formula; symmetry; system; theory; calculated E_gap [eV]
Mn₂Zr; Fd3̄m; -; PBEsol+DMFT; 0.00
InSe₂Y; C2/c; lattice parameters set to InBiSe₂ values; DFT-HSE06; 0.00